DFT results

crystal	theory	remark	log10 of the forward rate constant in s⁻¹ (200 °C, per site at unit coverages)	log10 of the forward rate constant in s⁻¹ (300 °C, per site at unit coverages)	log10 of the forward rate constant in s⁻¹ (400 °C, per site at unit coverages)	log10 of the backward rate constant in s⁻¹ (300 °C, per site at unit coverages)
CHC* + O* → C2* + OH* on Ir(111)	harmonic transition-state theory on rev-vdW-DF2	this method missed its lab check on barriers	-3.0	-0.1	1.9	8.0